First-principles data

HSE06 gives Rh₂PdAl intermetallic [P4/mmm, No. 123] a C13 of 205.7 GPa, a C33 of 258.7 GPa, a C44 of 138.3 GPa, a νH of 0.337, a polycrystalline P-wave velocity of 5.699 km s⁻¹ and a transverse sound velocity vt of the polycrystalline aggregate of 2.829 km s⁻¹.

PBEsol gives BaSn₂Te₃ (barium tin telluride) [P3̄m1, No. 164] a C13 of 33.54 GPa, a C33 of 63.40 GPa, a C44 of 38.96 GPa, a νH of 0.262, a polycrystalline P-wave velocity of 3.441 km s⁻¹ and a transverse sound velocity vt of the polycrystalline aggregate of 1.953 km s⁻¹.

PBEsol gives Pb₄CdTe₅ (lead cadmium telluride) [R3̄m, No. 166] a C13 of 37.29 GPa, a C33 of 64.82 GPa, a C44 of 25.89 GPa, a νH of 0.316, a polycrystalline P-wave velocity of 2.991 km s⁻¹ and a transverse sound velocity vt of the polycrystalline aggregate of 1.553 km s⁻¹.

PBEsol predicts that RbCsSc₂S₄ (rubidium cesium scandium sulfide) [P6̄m2, No. 187] has a C13 of 28.24 GPa, a C33 of 106.7 GPa, a C44 of 30.50 GPa, a νH of 0.246, a polycrystalline P-wave velocity of 4.976 km s⁻¹ and a transverse sound velocity vt of the polycrystalline aggregate of 2.888 km s⁻¹.

HSE06 gives MgScS₂ (magnesium scandium sulfide) [R3̄m, No. 166] a C13 of 56.95 GPa, a C33 of 159.7 GPa, a C44 of 66.49 GPa, a νH of 0.235, a polycrystalline P-wave velocity of 7.340 km s⁻¹ and a transverse sound velocity vt of the polycrystalline aggregate of 4.320 km s⁻¹.

vdW-DF3-opt1 gives K₂InH₅ (potassium indium hydride) [P4/mmm, No. 123] a C13 of 10.11 GPa, a C33 of 64.00 GPa, a C44 of 10.82 GPa, a νH of 0.252, a polycrystalline P-wave velocity of 3.716 km s⁻¹ and a transverse sound velocity vt of the polycrystalline aggregate of 2.139 km s⁻¹.

PBEsol predicts that La₂CrNiO₆ (lanthanum chromium nickel oxide) [R3̄, No. 148] has a C13 of 129.5 GPa, a C33 of 287.9 GPa, a C44 of 60.19 GPa, a largest local magnetic moment (spin contribution) of 1.845 μB, a νH of 0.356 and a polycrystalline P-wave velocity of 6.102 km s⁻¹.

PBEsol predicts that NaSrP [P-62m] has a C13 of 21.55 GPa, a C33 of 89.41 GPa, a C44 of 33.15 GPa, a νH of 0.199, a polycrystalline P-wave velocity of 5.073 km s⁻¹ and a transverse sound velocity vt of the polycrystalline aggregate of 3.110 km s⁻¹.

PBEsol gives K2AgYI6 [R3] a C13 of 15.89 GPa, a C33 of 22.22 GPa, a C44 of 4.87 GPa, a νH of 0.399, a polycrystalline P-wave velocity of 2.449 km s⁻¹ and a transverse sound velocity vt of the polycrystalline aggregate of 1.003 km s⁻¹.

PBEsol predicts that Ca2Co3Zn [R-3m] has a C13 of 49.67 GPa, a C33 of 143.2 GPa, a C44 of 30.02 GPa, a largest local magnetic moment (spin contribution) of 1.243 μB, a νH of 0.316 and a polycrystalline P-wave velocity of 4.946 km s⁻¹.

HISS+SOC predicts that Sn3Si3N8 [R-3m] has a C13 of 115.5 GPa, a C33 of 624.6 GPa, a C44 of 151.1 GPa, a νH of 0.246, an empirical Vickers hardness estimate of 25.08 GPa and a polycrystalline P-wave velocity of 8.799 km s⁻¹.

PBEsol predicts that Hf₂CuSn intermetallic [P4/mmm, No. 123] has a C13 of 109.2 GPa, a C33 of 175.4 GPa, a C44 of 88.01 GPa, an orientationally averaged unscreened plasma frequency of 4.668 eV, an ab-plane unscreened plasma frequency of 4.930 eV and an ωp ∥ c of 4.094 eV.

PBEsol gives LiIn2NbO6 [R3] a C13 of 39.89 GPa, a C33 of 115.4 GPa, a C44 of 35.48 GPa, a νH of 0.283, a polycrystalline P-wave velocity of 5.061 km s⁻¹ and a transverse sound velocity vt of the polycrystalline aggregate of 2.784 km s⁻¹.

PBEsol predicts that TaMo₂Ga intermetallic [P4/mmm, No. 123] has a C13 of 159.4 GPa, a C33 of 401.0 GPa, a C44 of 90.59 GPa, an orientationally averaged unscreened plasma frequency of 4.518 eV, an ab-plane unscreened plasma frequency of 3.411 eV and an ωp ∥ c of 6.162 eV.

PBEsol predicts that TiSn₃C₄ (titanium tin carbide) [P3m1, No. 156] has a C13 of 72.28 GPa, a C33 of 271.3 GPa, a C44 of 53.05 GPa, a νH of 0.286, a polycrystalline P-wave velocity of 6.216 km s⁻¹ and a transverse sound velocity vt of the polycrystalline aggregate of 3.404 km s⁻¹.

PBEsol gives RbY2InS4 [P-6m2] a C13 of 28.15 GPa, a C33 of 89.36 GPa, a C44 of 25.59 GPa, a νH of 0.260, a polycrystalline P-wave velocity of 4.495 km s⁻¹ and a transverse sound velocity vt of the polycrystalline aggregate of 2.559 km s⁻¹.